According to DD-PBE0 on HSE06 geometries, a nearest-neighbor C_{N}–C_{N} pair in wurtzite aluminium nitride (P63mc) (charge +3, spin 1/2, about Cs symmetry, nucleus: Al with 3 N at 1.81 to 2.19 Å, 2 C at 1.93 to 2.24 Å and 2 Al at 2.61 Å, 2.24 Å from the atom with the most spin) (remark: the sign means little, as η is near 1) has a ²⁷Al nuclear quadrupole coupling constant (NQCC) of -20.0 MHz. At the HSE06 hybrid DFT level, a nearest-neighbor V_{Al}–H_{i} pair in theta-aluminum(III) oxide (charge -1, spin 1/2, on the Al site with 4 O at a mean 1.77 Å, about Cs symmetry, nucleus: Al with 4 O at 1.75 to 1.80 Å, 4.32 Å from the atom with the most spin, mean of 2 alike) shows a ²⁷Al nuclear quadrupole coupling constant (NQCC) of 5.57 MHz, a η_Q of 0.68 and a Voronoi atomic spin population ρ of 0.000 electrons.